At the LC-ωPBE-D3(BJ)/SMD//B3LYP-D4 level, the aqueous cleavage of the Si-O bond of Si(OH)2F-OSiH3 (a cluster model of SiO2) by water (helped by F⁻) (3 further explicit waters, etchant at 1 mol/L, associative path) (remark: this method missed its lab check; the change with temperature is unreliable) shows a log10 of the pseudo-first-order Eyring rate constant per bond in s⁻¹ at 80 °C and 1 mol/L etchant of 5.1.

At the r2SCAN-D4/SMD//B3LYP-D4 level, the aqueous cleavage of the Si-Si bond of Si(OSiH3)(SiH3)(OH)-SiH3 (a cluster model of silicon with oxygen) by OH⁻ (3 additional explicit water molecules, 1 M etchant, associative mechanism) (remark: this method missed its lab check; the change with temperature is unreliable) shows a log10 of the pseudo-first-order Eyring rate constant per bond in s⁻¹ at 80 °C and 1 mol/L etchant of 5.8.

According to LC-ωPBE-D3(BJ)/SMD//B3LYP-D4, the aqueous cleavage of the Sn-O bond of Sn(OH)3-OSn(OH)2CH3 (a cluster model of a tin-oxo resist) by water (hydrolysis pathway, in pure water, 3 extra water molecules treated explicitly) (remark: this method missed its lab check; the change with temperature is unreliable; the metal has fewer neighbors than in many solids, so may react far more easily than its film; the metal may hold too few waters; ωB97M-V's barriers on metals are below measured ones; forms with a further bridge, which can be much lower, were left out) has a lg(k/s⁻¹) per bond from Eyring theory in pure H2O at 80 °C of 6.9 and a lg(k/s⁻¹) per bond from Eyring theory in pure H2O at 160 °C of 7.9.

At the LC-ωPBE-D3(BJ)/SMD//B3LYP-D4 level, the wet-etch reaction in which H₃PO₄ in water breaks the Si-Si bond of silicon modeled as a SiH(SiH₃)(OH)-SiH₃ cluster (extra explicit H2O: 3, etchant: 1 mol/L, pathway: direct, no adduct) (remark: this method missed its lab check; the change with temperature is unreliable) shows a log10 of the pseudo-first-order Eyring rate constant per bond in s⁻¹ at 80 °C and 1 mol/L etchant of -6.7 and a log10 of the pseudo-first-order Eyring rate constant per bond in s⁻¹ at 160 °C and 1 mol/L etchant of -5.1.

At the ωB97M-V/C-PCM//B3LYP-D4 level, Ge-H oxidation of GeH(GeH₃)₂-H (Ge cluster model) by H₂O₂(aq) (no further explicit waters, etchant at 1 mol/L, one-step oxidation) (remark: this method missed its lab check; the change with temperature is unreliable; a closed shell was kept, though an open one is lower; B3LYP-D4 and ωB97M-V disagree, so the saddle may be misplaced; probably too high, as this functional overestimates saddles with a long O-O bond; ωB97M-V's barriers for Ge and SiGe are far above those from measured etch rates) shows a log10 of the pseudo-first-order Eyring rate constant per bond in s⁻¹ at 80 °C and 1 mol/L etchant of -13.3.

According to ωB97M-V/C-PCM//B3LYP-D4, Ge-H oxidation of the Ge model cluster Ge(GeH₃)F₂-H by HO₂⁻(aq) (explicit solvation by 3 extra waters, 1 molar etchant, oxidation in more than one elementary step) (remark: this method missed its lab check; the change with temperature is unreliable; probably too high, as this functional overestimates saddles with a long O-O bond; ωB97M-V's barriers for Ge and SiGe are far above those from measured etch rates) has a log10 of the pseudo-first-order Eyring rate constant per bond in s⁻¹ at 80 °C and 1 mol/L etchant of -5.9.

At the ωB97M-V/C-PCM//B3LYP-D4 level, the aqueous cleavage of the Y-O bond of Y(OH)2(H2O)-OY(OH)2(H2O) (a cluster model of Y2O3) by F⁻ (3 further explicit waters, etchant at 1 mol/L, a path on which the metal first binds the new group) (remark: this method missed its lab check; the change with temperature is unreliable; the metal has fewer neighbors than in many solids, so may react far more easily than its film; the metal may hold too few waters; ωB97M-V's barriers on metals are below measured ones; forms with a further bridge, which can be much lower, were left out) shows a log10 of the pseudo-first-order Eyring rate constant per bond in s⁻¹ at 80 °C and 1 mol/L etchant of -2.5.

At the LC-ωPBE-D3(BJ)/SMD//B3LYP-D4 level, the scission of the Si-N bond of Si(NHSiH₃)₂F-NHSiH₃ (a Si3N4 model cluster) by H₂F₃⁻ in aqueous solution (3 additional explicit water molecules, 1 M etchant, associative mechanism) (remark: this method missed its lab check; the change with temperature is unreliable; ωB97M-V's Si-N barriers are far below those from measured etch rates) shows a log10 of the pseudo-first-order Eyring rate constant per bond in s⁻¹ at 80 °C and 1 mol/L etchant of 3.6.

At the DLPNO-CCSD(T)/CBS//B3LYP-D4 plus ωB97M-V/SMD solvation level, the aqueous cleavage of the Si-N bond of Si(NH2)3-N(SiH3)2 (a cluster model of silicon nitride) by HF2⁻ (3 further explicit waters, etchant at 1 mol/L, associative path) (remark: this method missed its lab check; the change with temperature is unreliable; probably overstates the barrier, as another protonated group would leave first; ωB97M-V's Si-N barriers are far below those from measured etch rates) shows a log10 of the pseudo-first-order Eyring rate constant per bond in s⁻¹ at 80 °C and 1 mol/L etchant of -0.5.

According to PBE0-D3(BJ)/SMD//B3LYP-D4, aqueous Si-Si bond oxidation by H₂O₂ with added NH₃ in the Si(SiH₃)(OH)₂-SiH₃ cluster used to model silicon (3 extra explicit H2O, preassociated etchant at 1 mol/L, multistep oxidation) (remark: this method missed its lab check; the change with temperature is unreliable) has a log₁₀(k_TST/s⁻¹) per bond (80 °C, [preassociated etchant] = 1 M) of 3.4.

At the ωB97M-V/C-PCM//B3LYP-D4 level, the Si–N bond-breaking reaction between H₃PO₄ and Si(NH₂)F₂-NH₂ (silicon nitride in the cluster approximation) under aqueous conditions (3 additional explicit water molecules, 1 M etchant, associative mechanism) (remark: this method missed its lab check; the change with temperature is unreliable; ωB97M-V's Si-N barriers are far below those from measured etch rates) shows a log10 of the pseudo-first-order Eyring rate constant per bond in s⁻¹ at 80 °C and 1 mol/L etchant of 4.2 and a log10 of the pseudo-first-order Eyring rate constant per bond in s⁻¹ at 160 °C and 1 mol/L etchant of 5.6.

According to PBE0-D3(BJ)/SMD//B3LYP-D4, the aqueous oxidation of the Si-B bond of Si(OH)3-BH3⁻ (a cluster model of boron-doped silicon) by H2O2 (concerted oxidation with 3 additional explicit waters, etchant concentration 1 mol L⁻¹) (remark: this method missed its lab check; the change with temperature is unreliable; B3LYP-D4 and ωB97M-V disagree, so the saddle may be misplaced) has a log10 of the pseudo-first-order Eyring rate constant per bond in s⁻¹ at 80 °C and 1 mol/L etchant of -6.2.

At the r2SCAN-D4/SMD//B3LYP-D4 level, silicon–carbon bond rupture by F⁻ together with NH₄⁺ in water for the Si(OH)₃–CH₃ cluster representing a low-k organosilicate (associative mechanism, 3 additional explicit waters, preformed etchant complex at 1 mol/L) (remark: this method missed its lab check; the change with temperature is unreliable) shows a log₁₀(k_TST/s⁻¹) per bond (80 °C, [preassociated etchant] = 1 M) of -10.8.

At the ωB97M-V/C-PCM//B3LYP-D4 level, the aqueous cleavage of the Si-O bond of Si(OH)2F-OSiH3 (a cluster model of SiO2) by H2O2 (keeping its O-O bond) (3 further explicit waters, etchant at 1 mol/L, associative path) (remark: this method missed its lab check; the change with temperature is unreliable) shows a log10 of the pseudo-first-order Eyring rate constant per bond in s⁻¹ at 80 °C and 1 mol/L etchant of -0.8.

According to ωB97M-V/C-PCM//B3LYP-D4, the Si–N bond-breaking reaction between NH₃ and Si(OH)₃-NHSiH₃ (silicon nitride in the cluster approximation) under aqueous conditions (3 additional explicit water molecules, 1 M etchant, associative mechanism) (remark: this method missed its lab check; the change with temperature is unreliable; ωB97M-V's Si-N barriers are far below those from measured etch rates) has a log10 of the pseudo-first-order Eyring rate constant per bond in s⁻¹ at 80 °C and 1 mol/L etchant of -1.6.

At the r2SCAN-D4/SMD//B3LYP-D4 level, the aqueous cleavage of the Si-O bond of Si(OH)2-O in the ring Si(OH)2O(Si(OH)2O) (a cluster model of strained SiO2) by HF (3 further explicit waters, etchant at 1 mol/L, associative path) (remark: this method missed its lab check; the change with temperature is unreliable) shows a log10 of the pseudo-first-order Eyring rate constant per bond in s⁻¹ at 80 °C and 1 mol/L etchant of 8.6.

At the LC-ωPBE-D3(BJ)/SMD//B3LYP-D4 level, the splitting of the silicon–nitrogen bond of Si(NH₂)₂-NH in the Si(NH₂)₂NH(SiH₂NH) ring, a molecular model of silicon nitride, on reaction with HF in water (3 additional explicit water molecules, 1 M etchant, associative mechanism) (remark: this method missed its lab check; the change with temperature is unreliable; probably overstates the barrier, as another protonated group would leave first; ωB97M-V's Si-N barriers are far below those from measured etch rates) shows a log10 of the pseudo-first-order Eyring rate constant per bond in s⁻¹ at 80 °C and 1 mol/L etchant of 10.1.

At the PBE0-D3(BJ)/SMD//B3LYP-D4 level, the cleavage of the Si–N bond by H₃PO₄ in water for the Si(CH₃)(OH)₂-NHSiH₃ cluster model of SiCN (3 additional explicit water molecules, 1 M etchant, associative mechanism) (remark: this method missed its lab check; the change with temperature is unreliable; ωB97M-V's Si-N barriers are far below those from measured etch rates) shows a log10 of the pseudo-first-order Eyring rate constant per bond in s⁻¹ at 80 °C and 1 mol/L etchant of 4.8 and a log10 of the pseudo-first-order Eyring rate constant per bond in s⁻¹ at 160 °C and 1 mol/L etchant of 4.2.

According to r2SCAN-D4/SMD//B3LYP-D4, the aqueous oxidation of the Si-Si bond of SiH2(SiH3)-SiH3 (a cluster model of silicon) by H2O2 with F⁻ (3 further explicit waters, etchant at 1 mol/L, its parts already together, multistep oxidation) (remark: this method missed its lab check; the change with temperature is unreliable) has a log₁₀(k_TST/s⁻¹) per bond (80 °C, [preassociated etchant] = 1 M) of 1.5.

At the r2SCAN-D4/SMD//B3LYP-D4 level, Ge–Si hydrolysis (cluster: GeH(SiH₃)(OH)-SiH₃, model for: SiGe, reagent and solvent: water) (extra explicit H2O: 3, medium: pure water, mechanism: direct with no adduct) (remark: this method missed its lab check; the change with temperature is unreliable; ωB97M-V's barriers for Ge and SiGe are far above those from measured etch rates) shows a lg(k/s⁻¹) per bond from Eyring theory in pure H2O at 80 °C of -12.1 and a lg(k/s⁻¹) per bond from Eyring theory in pure H2O at 160 °C of -8.9.

According to LC-ωPBE-D3(BJ)/SMD//B3LYP-D4, the aqueous cleavage of the Si-N bond of Si(CH3)(OH)2-NHSiH3 (a cluster model of SiCN) by water (3 further explicit waters, in pure water, associative path) (remark: this method missed its lab check; the change with temperature is unreliable; ωB97M-V's Si-N barriers are far below those from measured etch rates) has a lg(k/s⁻¹) per bond from Eyring theory in pure H2O at 80 °C of -3.1 and a lg(k/s⁻¹) per bond from Eyring theory in pure H2O at 160 °C of -2.0.

At the ωB97M-V/C-PCM//B3LYP-D4 level, the oxidation of the Si–Ge bond in the SiGe cluster model SiH(GeH₃)(OH)-GeH₃ by H₂O₂ in aqueous solution (explicit solvation by 3 extra waters, 1 molar etchant, oxidation in more than one elementary step) (remark: this method missed its lab check; the change with temperature is unreliable; ωB97M-V's barriers for Ge and SiGe are far above those from measured etch rates) shows a log10 of the pseudo-first-order Eyring rate constant per bond in s⁻¹ at 80 °C and 1 mol/L etchant of -1.7.

At the PBE0-D3(BJ)/SMD//B3LYP-D4 level, Si-O bond breaking by OH⁻(aq) in SiO₂ modeled as a SiF₃-OSiH₃ cluster (3 additional explicit water molecules, 1 M etchant, associative mechanism) (remark: this method missed its lab check; the change with temperature is unreliable) shows a log10 of the pseudo-first-order Eyring rate constant per bond in s⁻¹ at 80 °C and 1 mol/L etchant of 3.0.

At the r2SCAN-D4/SMD//B3LYP-D4 level, the aqueous cleavage of the Si-O bond of Si(OH)2-O in the ring Si(OH)2O(Si(OH)2O)3 (a cluster model of SiO2) by OH⁻ (3 further explicit waters, etchant at 1 mol/L, associative path) (remark: this method missed its lab check; the change with temperature is unreliable) shows a log10 of the pseudo-first-order Eyring rate constant per bond in s⁻¹ at 80 °C and 1 mol/L etchant of 4.4.